Computed values

Q: What does r2SCAN+rVV10 give for triclinic C24H28N2O6 in P-1, no. 2?
A: The electron effective mass along a direction 15° from [1−10] is 8.2 m_0, the electron effective mass along a direction 13° from [11−1] is 20 m_0 and the electron effective mass along a direction 27° from [111] is 38 m_0.